1. thallium gallium selenide TlGaSe2, ultrathin sheet: HSE06@PBE calculated band gap 1.6 eV
2. barium zirconium oxide BaZrO3 in I4/m: SCAN hole mass (harmonic mean over directions) 2.270 m_e